Relaxed structures from a DFT study of a regular Si-O bond near the interface of SiO2 on the polar faces of 4H-SiC (model 3)

They can include metastable forms and reference structures, such as a clean host or a free molecule. Learned potentials proposed many of the starting structures, and made any amorphous part.

A reaction's end (C91FH9O62Si119), relaxed in HSE06:
282
Lattice="11.0972 0 0 -0.4268 11.089 0 -0.2774 0.1456 26.3739" pbc="T T T"
C 4.115 4.492 0.609
C 3.271 7.483 0.592
C 8.03 0.788 0.679
C 5.025 1.524 0.707
C 10.125 3.012 0.739
C 7.131 3.764 0.684
C 5.506 9.644 0.687
C 0.035 0.053 0.756
C 1.953 2.181 0.755
C 1.149 5.219 0.753
C 9.292 5.966 0.803
C 6.308 6.709 0.768
C 0.33 8.171 0.8
C 8.509 8.982 0.824
C 2.408 10.411 0.837
Si 3.709 2.749 1.243
Si 9.768 1.263 1.284
Si 6.734 2.026 1.315
Si 0.723 3.496 1.346
Si 8.844 4.242 1.33
Si 5.843 4.98 1.308
Si 2.861 5.738 1.269
Si 5.007 7.939 1.307
Si 4.183 10.883 1.288
Si -0.109 6.455 1.377
Si 8.025 7.204 1.354
Si 2.026 8.657 1.378
Si 10.227 9.445 1.415
Si 7.172 10.182 1.375
Si 1.622 0.543 1.628
C 9.725 1.273 3.205
C 6.723 2.02 3.202
C 3.718 2.759 3.168
C 0.743 3.496 3.236
C 8.85 4.234 3.222
C 5.854 4.978 3.197
C 2.881 5.728 3.18
C 8.012 7.215 3.236
C 5.004 7.939 3.202
C 7.162 10.161 3.245
C 4.164 10.885 3.201
C -0.101 6.457 3.258
C 2.036 8.664 3.264
C 10.174 9.424 3.29
C 1.61 0.541 3.417
Si 6.296 0.296 3.849
Si 8.435 2.506 3.839
Si 5.432 3.253 3.82
Si 2.455 3.999 3.83
Si 7.571 5.473 3.839
Si 4.579 6.213 3.833
Si 3.341 1.046 3.888
Si 0.307 1.791 3.909
Si 10.56 4.734 3.864
Si 1.607 6.941 3.873
Si 9.722 7.694 3.882
Si 6.718 8.43 3.851
Si 3.739 9.166 3.863
Si 0.765 9.883 3.948
Si 8.876 10.65 3.875
C 6.297 0.291 5.74
C 8.433 2.509 5.735
C 5.438 3.253 5.718
C 2.458 3.998 5.732
C 7.573 5.472 5.733
C 4.582 6.213 5.728
C 6.717 8.424 5.742
C 3.326 1.042 5.772
C 0.317 1.785 5.787
C 10.568 4.736 5.755
C 1.608 6.947 5.764
C 9.716 7.691 5.771
C 3.736 9.17 5.756
C 0.758 9.897 5.819
C 8.865 10.644 5.765
Si 6.719 2.019 6.347
Si 5.861 4.981 6.348
Si 1.608 0.55 6.403
Si 9.709 1.281 6.381
Si 3.738 2.771 6.367
Si 0.754 3.511 6.384
Si 8.859 4.24 6.355
Si 2.884 5.718 6.375
Si -0.099 6.461 6.388
Si 8.003 7.197 6.366
Si 5.01 7.932 6.37
Si 2.038 8.665 6.409
Si 10.14 9.411 6.411
Si 7.152 10.145 6.368
Si 4.168 10.89 6.381
C 6.716 2.016 8.227
C 3.729 2.77 8.247
C 8.868 4.245 8.235
C 5.858 4.981 8.233
C 8.009 7.199 8.248
C 1.601 0.55 8.294
C 9.712 1.277 8.254
C 0.759 3.511 8.272
C 2.879 5.72 8.265
C -0.093 6.471 8.277
C 5.005 7.928 8.258
C 2.032 8.67 8.297
C 10.141 9.415 8.299
C 7.152 10.136 8.253
C 4.159 10.887 8.261
Si 7.152 3.751 8.83
Si 10.984 0.053 8.923
Si 8.003 0.778 8.854
Si 4.999 1.533 8.865
Si 2.037 2.279 8.915
Si 10.143 3 8.868
Si 4.149 4.485 8.886
Si 1.178 5.236 8.912
Si 9.296 5.977 8.877
Si 6.304 6.707 8.866
Si 3.303 7.433 8.922
Si 0.326 8.192 8.942
Si 8.438 8.911 8.915
Si 5.441 9.652 8.879
Si 2.453 10.397 8.912
C 7.994 0.766 10.722
C 4.987 1.532 10.744
C 10.144 2.99 10.745
C 7.157 3.754 10.692
C 6.311 6.71 10.742
C 10.974 0.061 10.829
C 2.039 2.285 10.821
C 4.139 4.485 10.779
C 1.173 5.24 10.812
C 9.314 5.983 10.76
C 3.293 7.428 10.832
C 8.448 8.901 10.826
C 5.436 9.645 10.761
C 2.448 10.402 10.805
C 0.331 8.208 10.86
Si 6.715 2.021 11.27
Si 8.877 4.246 11.299
Si 5.868 4.981 11.305
Si 1.597 0.554 11.425
Si 9.657 1.29 11.41
Si 0.733 3.513 11.402
Si 8.016 7.156 11.432
Si 5.019 7.915 11.386
Si 7.147 10.136 11.375
Si 4.167 10.889 11.377
Si 3.756 2.773 11.462
Si 2.87 5.698 11.478
Si -0.091 6.478 11.458
Si 2.043 8.693 11.488
Si 10.14 9.435 11.504
C 6.709 2.002 13.076
C 8.908 4.259 13.118
C 5.849 4.987 13.12
C 7.133 10.112 13.246
C 1.592 0.585 13.306
C 9.599 1.303 13.326
C 0.701 3.519 13.288
C 5.022 7.883 13.258
C 4.186 10.887 13.255
C 3.79 2.775 13.439
C 2.865 5.674 13.449
C -0.065 6.493 13.375
C 8.019 7.108 13.358
C 2.075 8.722 13.424
C 10.143 9.461 13.46
Si 6.32 0.34 13.754
Si 0.223 1.79 13.814
Si 8.278 2.659 13.838
Si 6.734 8.358 13.835
Si 3.347 1.014 13.896
Si 5.649 3.3 13.895
Si 10.509 4.768 13.879
Si 7.534 5.263 13.87
Si 4.64 6.144 13.875
Si 3.852 9.171 13.946
Si 2.382 3.903 14.013
Si 1.645 6.997 14.039
Si 9.706 7.686 14.002
Si 8.769 10.666 13.978
Si 0.791 9.988 14.052
C 7.175 3.73 15.083
O 6.453 0.574 15.365
O 0.043 1.855 15.424
O 3.376 0.797 15.511
O 10.234 4.845 15.514
O 4.903 5.974 15.485
H 9.694 7.661 15.484
O 6.7 8.284 15.459
O 4.225 9.179 15.57
O 8.457 10.697 15.611
O 2.056 3.564 15.678
O 1.757 7.185 15.679
O 0.971 10.222 15.701
H 7.162 3.717 16.167
H 3.539 3.237 16.338
Si 7.115 11.132 16.431
Si 0.948 2.603 16.511
F 4.457 3.112 16.51
Si 5.543 8.793 16.472
Si 2.365 0.134 16.575
Si 10.522 4.885 17.102
Si 4.755 6.097 17.084
Si 1.886 6.735 17.23
O 1.657 1.411 17.313
O 6.301 9.989 17.258
O 7.928 1.223 17.444
O -0.043 3.403 17.495
O 0.647 5.804 17.518
O 3.215 5.866 17.462
O 5.176 7.61 17.496
O 2.703 10.52 17.795
O 5.622 5.04 17.908
O 9.35 5.522 18.019
O 1.84 7.827 18.421
Si 7.618 1.681 18.94
O 7.058 3.191 18.99
Si 5.77 4.138 19.233
Si 9.633 6.286 19.448
O 10.528 7.653 19.426
Si 2.596 10.54 19.41
O 4.497 3.215 19.625
O 6.547 0.693 19.662
Si 0.932 8.216 19.718
O 9.009 1.604 19.768
O 1.181 9.826 19.831
O 3.849 9.629 19.902
O 3.087 0.959 20.02
O 8.182 6.702 19.999
O 6.054 5.174 20.443
O 10.404 5.187 20.37
O 5.87 7.847 20.506
Si 3.868 2.199 20.731
Si 6.797 6.559 20.809
Si 4.788 8.937 21.022
O 1.373 7.626 21.17
Si 6.293 0.605 21.27
Si 9.066 1.679 21.375
O 5.036 1.54 21.641
O 2.941 3.059 21.731
O 5.607 10.161 21.717
O 9.452 3.167 21.818
Si 10.368 4.487 21.823
O 10.119 0.635 22.002
O 7.61 1.243 21.96
O 3.818 8.153 22.038
O 2.815 5.71 22.093
Si 2.486 7.285 22.297
O 0.718 4.151 22.422
O 7.16 6.452 22.385
Si 2.318 4.259 22.609
O 9.654 5.527 22.811
O 8.77 9.62 23.28
Si 8.275 6.003 23.45
Si 9.505 11.054 23.452
O 2.037 7.6 23.859
O -0.125 11.047 24.124
O 2.718 4.185 24.193
O 8.697 7.272 24.339
Si 8.082 8.733 24.444
O 9.02 0.817 24.466
O 7.746 4.923 24.499
O 6.476 8.623 24.544
O 5.275 4.115 24.624
O 7.154 2.432 24.677
O 3.98 9.098 24.697
O 5.957 11.104 24.683
O 4.081 6.395 24.77
Si 3.915 4.813 25.112
Si 3.18 7.725 25.056
Si 7.591 0.99 25.2
Si 6.757 3.877 25.205
Si 5.398 9.67 25.207
Si 0.821 0.4 25.576
O 1.363 1.969 25.729
O 8.552 9.426 25.816
O 1.742 10.557 25.804
H 4.754 1.653 25.983
H 9.882 3.181 26.016
H 0.816 5.357 26.029
H 6.049 6.856 26.048
H 9.047 6.13 26.089
H 0.05 8.327 26.077

A reaction's end (C91FH9O62Si119), relaxed in HSE06:
282
Lattice="11.0972 0 0 -0.4268 11.089 0 -0.2774 0.1456 26.3739" pbc="T T T"
C 4.114 4.492 0.604
C 3.269 7.484 0.59
C 8.028 0.788 0.682
C 5.026 1.527 0.71
C 10.126 3.015 0.739
C 7.132 3.766 0.683
C 5.502 9.645 0.686
C 0.034 0.056 0.757
C 1.953 2.184 0.755
C 1.149 5.222 0.753
C 9.292 5.971 0.799
C 6.307 6.711 0.768
C 0.33 8.176 0.8
C 8.508 8.979 0.822
C 2.409 10.414 0.839
Si 3.71 2.752 1.244
Si 9.768 1.266 1.285
Si 6.735 2.029 1.318
Si 0.724 3.499 1.347
Si 8.845 4.245 1.329
Si 5.843 4.981 1.305
Si 2.862 5.74 1.268
Si 5.006 7.941 1.306
Si 4.184 10.886 1.29
Si -0.108 6.459 1.375
Si 8.024 7.206 1.357
Si 2.027 8.661 1.378
Si 10.226 9.448 1.415
Si 7.172 10.183 1.373
Si 1.623 0.546 1.629
C 9.729 1.28 3.207
C 6.728 2.025 3.205
C 3.722 2.764 3.17
C 0.747 3.502 3.237
C 8.854 4.24 3.221
C 5.858 4.982 3.196
C 2.885 5.733 3.18
C 8.015 7.219 3.238
C 5.008 7.945 3.202
C 7.166 10.166 3.245
C 4.169 10.892 3.203
C -0.098 6.463 3.256
C 2.04 8.671 3.264
C 10.176 9.431 3.289
C 1.615 0.548 3.418
Si 8.44 2.513 3.842
Si 5.437 3.259 3.823
Si 2.46 4.005 3.831
Si 7.576 5.478 3.84
Si 4.585 6.219 3.832
Si 6.302 0.302 3.852
Si 3.345 1.052 3.89
Si 0.311 1.797 3.912
Si 10.566 4.74 3.864
Si 1.612 6.948 3.871
Si 9.726 7.701 3.882
Si 6.723 8.437 3.851
Si 3.744 9.174 3.863
Si 0.768 9.89 3.948
Si 8.879 10.657 3.878
C 6.305 0.301 5.745
C 8.441 2.517 5.739
C 5.448 3.261 5.722
C 2.468 4.006 5.733
C 7.583 5.481 5.734
C 4.594 6.224 5.728
C 6.727 8.437 5.743
C 3.333 1.051 5.774
C 0.325 1.793 5.79
C 10.577 4.745 5.755
C 1.617 6.958 5.762
C 9.724 7.703 5.77
C 3.744 9.181 5.756
C 0.764 9.908 5.819
C 8.872 10.655 5.769
Si 5.872 4.99 6.347
Si 1.615 0.559 6.408
Si 9.718 1.292 6.388
Si 6.73 2.027 6.355
Si 3.747 2.779 6.37
Si 0.764 3.52 6.385
Si 8.87 4.249 6.358
Si 2.894 5.728 6.37
Si -0.09 6.472 6.384
Si 8.013 7.207 6.365
Si 5.022 7.946 6.368
Si 2.045 8.678 6.407
Si 10.147 9.423 6.414
Si 7.16 10.158 6.376
Si 4.176 10.9 6.386
C 6.732 2.025 8.239
C 8.882 4.255 8.239
C 5.873 4.993 8.231
C 8.022 7.212 8.246
C 1.612 0.562 8.302
C 9.726 1.291 8.263
C 3.744 2.777 8.251
C 0.772 3.521 8.273
C 2.895 5.734 8.257
C -0.083 6.485 8.27
C 5.024 7.95 8.253
C 2.042 8.689 8.292
C 10.151 9.431 8.304
C 7.164 10.155 8.266
C 4.168 10.901 8.268
Si 7.167 3.761 8.835
Si 10.996 0.069 8.937
Si 8.025 0.795 8.877
Si 5.015 1.542 8.876
Si 2.051 2.29 8.921
Si 10.159 3.012 8.88
Si 4.165 4.495 8.878
Si 1.189 5.25 8.899
Si 9.307 5.988 8.874
Si 6.316 6.723 8.86
Si 3.32 7.457 8.899
Si 0.337 8.205 8.938
Si 8.447 8.925 8.918
Si 5.451 9.675 8.892
Si 2.465 10.413 8.924
C 7.175 3.764 10.697
C 6.325 6.729 10.734
C -0.108 0.078 10.848
C 8.032 0.79 10.757
C 5.011 1.54 10.761
C 2.057 2.296 10.829
C 10.168 3.007 10.763
C 4.158 4.494 10.766
C 1.19 5.259 10.79
C 9.325 5.994 10.756
C 3.32 7.463 10.788
C 8.455 8.916 10.825
C 5.448 9.68 10.783
C 2.46 10.42 10.823
C 0.343 8.219 10.854
Si 6.738 2.034 11.29
Si 8.893 4.259 11.308
Si 5.884 4.997 11.291
Si 0.761 3.537 11.405
Si 2.896 5.744 11.409
Si -0.08 6.486 11.447
Si 8.029 7.169 11.425
Si 5.036 7.941 11.375
Si 7.166 10.159 11.393
Si 4.167 10.914 11.426
Si 1.607 0.571 11.452
Si 9.7 1.317 11.468
Si 3.778 2.777 11.463
Si 2.062 8.698 11.474
Si 10.147 9.445 11.498
C 6.735 2.012 13.1
C 8.925 4.269 13.127
C 5.87 5.004 13.105
C 5.046 7.916 13.246
C 1.593 0.589 13.333
C 0.763 3.563 13.289
C 2.906 5.754 13.311
C 8.031 7.121 13.347
C 7.154 10.141 13.266
C 4.17 10.92 13.338
C 9.669 1.349 13.442
C 3.812 2.782 13.447
C -0.061 6.493 13.359
C 2.093 8.708 13.403
C 10.144 9.462 13.438
Si 6.327 0.355 13.789
Si 4.654 6.177 13.825
Si 6.755 8.377 13.83
Si 0.324 1.862 13.93
Si 8.298 2.681 13.873
Si 5.665 3.322 13.879
Si 2.485 4.032 13.872
Si 10.535 4.77 13.89
Si 7.55 5.283 13.863
Si 3.296 1.042 14.008
Si 1.646 6.985 14.004
Si 9.718 7.69 13.99
Si 3.858 9.172 13.964
Si 0.795 9.952 14.002
Si 8.798 10.682 14.007
C 7.17 3.762 15.095
O 6.463 0.572 15.404
O 4.824 5.967 15.443
O 0.436 2.117 15.519
F 2.426 4.147 15.466
O 10.222 4.803 15.515
H 9.705 7.664 15.471
O 6.712 8.259 15.452
O 3.093 0.887 15.641
O 4.227 9.126 15.593
O 0.967 10.003 15.642
O 8.472 10.672 15.64
O 1.681 7.046 15.661
H 7.167 3.762 16.179
Si 5.556 8.735 16.48
Si 7.122 11.091 16.458
Si 1.713 11.067 16.625
Si 4.72 6.041 17.045
Si 0.685 2.259 17.113
Si 10.424 4.732 17.115
Si 1.794 6.575 17.206
O 6.304 9.937 17.268
O 0.94 0.705 17.482
O 7.936 1.176 17.473
O 0.73 5.418 17.499
O 3.201 5.863 17.509
O 5.235 7.515 17.488
O 10.512 3.177 17.588
O 2.034 2.9 17.72
H 2.203 3.84 17.653
O 5.516 4.844 17.762
O 2.679 10.49 17.779
O 9.351 5.602 17.963
O 1.646 7.701 18.353
Si 7.615 1.662 18.956
O 7.046 3.173 18.982
Si 5.718 4.076 19.171
Si 9.578 6.265 19.441
Si 2.569 10.492 19.393
O 10.444 7.642 19.487
O 4.475 3.134 19.591
O 6.536 0.682 19.674
Si 0.872 8.154 19.713
O 8.995 1.596 19.798
O 1.175 9.747 19.82
O 3.837 9.588 19.869
O 3.05 0.896 20.036
O 8.118 6.643 19.981
O 10.349 5.134 20.328
O 5.943 5.186 20.321
O 5.846 7.836 20.52
Si 3.828 2.153 20.715
Si 6.732 6.516 20.781
Si 4.76 8.926 21.017
O 1.352 7.553 21.151
Si 6.267 0.595 21.279
Si 9.042 1.669 21.402
O 5.003 1.522 21.64
O 2.912 3.04 21.706
O 5.572 10.15 21.717
Si 10.347 4.478 21.805
O 9.432 3.155 21.851
O 10.105 0.629 22.016
O 7.583 1.23 21.979
O 3.779 8.155 22.032
O 2.83 5.69 22.093
Si 2.467 7.259 22.29
O 0.706 4.165 22.399
O 7.092 6.335 22.353
Si 2.309 4.243 22.595
O 9.634 5.542 22.766
O 8.759 9.615 23.282
Si 8.243 5.971 23.416
Si 9.497 11.045 23.464
O 2.02 7.583 23.853
O -0.131 11.04 24.13
O 2.719 4.165 24.179
O 8.643 7.255 24.29
Si 8.06 8.723 24.435
O 9.012 0.809 24.477
O 7.767 4.893 24.493
O 6.455 8.625 24.538
O 5.279 4.125 24.62
O 7.136 2.422 24.679
O 3.963 9.097 24.695
O 5.946 11.102 24.686
O 4.067 6.39 24.765
Si 3.166 7.72 25.05
Si 3.909 4.807 25.103
Si 7.582 0.985 25.204
Si 6.756 3.871 25.204
Si 5.381 9.67 25.206
Si 0.82 0.402 25.579
O 1.361 1.972 25.729
O 8.552 9.395 25.811
O 1.742 10.562 25.806
H 4.757 1.655 25.986
H 9.884 3.183 26.016
H 0.816 5.359 26.029
H 6.049 6.859 26.047
H 9.044 6.135 26.083
H 0.051 8.334 26.077
